Calculated properties

| Formula | Space group | Case | Functional | Work function [eV] |
|---|---|---|---|---|
| orthorhombic SnMoS4 | Pmmn, no. 59 | 2D sheet, 2L | LDA | 6.13 |
| tetragonal MgMnGe | P4/nmm, no. 129 | (001) surface plane, film 12.9 angstroms in thickness | GGA-PBE | 3.02 |